DFT results

## C₂Cl₆Zn (space group P2₁/c), external pressure of 2 GPa
DSH results
calculated lowest direct band-gap energy E_dir: 6.410 eV

## ScTiCu2Si2 (space group P21/m), on the lattice of ZrScCu2Si2
DFT (PBEsol) results
average DOS within approximately ±0.4 eV of the Fermi level: 0.549 states/eV per atom

## C₁₀H₈N₂O₂Se (space group P-1)
optB88-vdW results
remark: doubtful: it includes the strain energy of another functional's geometry
enthalpy of formation: -0.1 eV/atom

## SrLaN (space group P4/nmm)
DFT (r2SCAN) results
average volume per atom: 31 Å3/atom